DFT results

At the RPBE//rev-vdW-DF2 level, the reaction Ru(cymene)(tmm)* → Ru(CH2C(CH)CH2)(cymene)* + H* on Ru(0001) (cymene: p-cymene, tmm: trimethylenemethane) (remark: the path may rise further; only an estimate, as no saddle converged; the reactant is unbound in this method, so this means little; the top lies below the separated reactants or products) shows a transition-state energy relative to the adsorbed reactant of -0.12 eV. At the rev-vdW-DF2 level, the dissociation of adsorbed Co(PF3) into adsorbed Co and adsorbed PF3 on the Si-terminated CoSi2(111) surface (remark: this method missed its lab check; the barrier may be too low, as DFT didn't follow the whole path) shows a transition-state energy relative to the adsorbed reactant of 1.72 eV. According to r²SCAN+rVV10//rev-vdW-DF2, breakdown of CH3OH* into CH3* and OH* on an Mo(110) surface carrying a preadsorbed F layer of 7.1 atoms per nm² (cell cross-section 1.12 nm^2) (remark: the same calculation in rev-vdW-DF2 missed its lab check on clean surfaces' barriers; the barrier may be too high, as the path starts above the reactants' lowest state; the layer rearranges into a higher form than its reference, and a lower one may exist) has a transition-state energy relative to the adsorbed reactant of 1.34 eV, an apparent activation energy relative to the gas-phase reactant of 0.23 eV and a transition-state energy relative to that on the clean surface, both referenced to the gas phase of 0.04 eV. According to rev-vdW-DF2, the reaction Rh(Me-amd)(CO)* → Rh(Me-amd)* + CO* on Rh(111) (Me-amd: N,N'-dimethylacetamidinate) (remark: this method missed its lab check; an earlier saddle may be higher; the top lies below the separated reactants or products) has a transition-state energy relative to the adsorbed reactant of 0.42 eV.